We ran DD-PBE0 on HSE06 geometries on a nitrogen dopant on an oxygen site next to a nitrogen dopant on an oxygen site in monoclinic zirconium(IV) oxide (charge +1, spin 1/2, on the O site with 3 Zr at a mean 2.09 Å and the O site with 3 Zr at a mean 2.09 Å, about C1 symmetry, nucleus: Zr with 6 O at 2.09 to 2.27 Å and 1 N at 2.22 Å, 3.03 Å from the atom with the most spin) (remark: the isotropic part lacks core polarization) and found that its axial ⁹¹Zr hyperfine coupling b (A∥ = a + 2b) is -6.35 MHz.